With HSE06, we obtain for the Ga_{Mo}⁰ defect in MoGaO4 (I41md) (supercell of 36 atoms) a computed E_LUMO − E_HOMO of 1.427 eV, a total magnetization of the cell of 3 μ_B and a max. atomic spin moment m_s of 0.631 μ_B.

Calculations on the SrRuGe3(10-10) surface (P63/mmc) (10.6 Å thin film) with HSE06 yield a vacuum work function of 3.64 eV.

With TPSS, we obtain for Sn substituting for Sb in Ca3SbBr3 (Pm-3m) (1 in 4) (remark: doubtful: it includes the strain energy of another functional's geometry) a substitutional energy of 2.24 eV.

With r²SCAN, we obtain for V4Ni2P3 (Amm2) a density of states within about 0.2 eV of the Fermi energy of 0.726 states/eV per atom, an isotropic shear modulus μ (Hill approximation) of 106.7 GPa, a Hill Young's modulus E_H of 276.4 GPa, an isotropic Poisson ratio (VRH) of 0.296, a longitudinal wave velocity of the polycrystalline aggregate of 7.541 km s⁻¹ and a polycrystalline transverse sound velocity of 4.061 km s⁻¹.

With HSE03, we obtain for the ScTi4In5(110) surface (P4/mmm) (8.5 Å thin film) a computed electronic band gap of 0.00 eV.

Calculations on FeCo4Al3 (P4/mmm) with LDA yield a density of states within about 0.2 eV of the Fermi energy of 0.534 states/eV per atom, a spin polarization P close to the Fermi level of 0.89 % and a max. atomic spin moment m_s of 2.779 μ_B.

With HSE06, we obtain for the IrNi5(10-10) surface (P-62m) (7.5 Å thin film) a computed electronic band gap of 0.00 eV.

With r²SCAN+D3(BJ), we obtain for Sc7TaPt2Pd4Zn2 (R3m) (large pair separation) a density of states within about 0.4 eV of the Fermi energy of 0.674 states/eV per atom.

With r²SCAN+D3(BJ), we obtain for a sheet of TaMoS2Se2 (Pmc21) (1 layer) (remark: doubtful) a vacuum work function of 5.85 eV.

Calculations on MgYLuNi9 (R3m) with r²SCAN yield a theoretical density of 8.441 g/cm³, an average nearest-neighbor distance of 2.503 Å, a cell parameter a of 4.853 Å, a unit-cell parameter c of 23.62 Å, an avg. distance from Y to its 15 NNs of 2.985 Å and an avg. distance from Lu to its 15 NNs of 2.878 Å.

With HSE06, we obtain for the (11-20) surface of RbScS2 (R-3m) (7.6 Å film) an average nearest-neighbor distance of 2.685 Å, a slab thickness between the outermost nuclei of 6.785 Å and a minimum atomic pair distance r_min of 2.425 Å.

With HSE12s, we obtain for BaGaAl (P3m1) a density of states within about 0.4 eV of the Fermi energy of 0.528 states/eV per atom.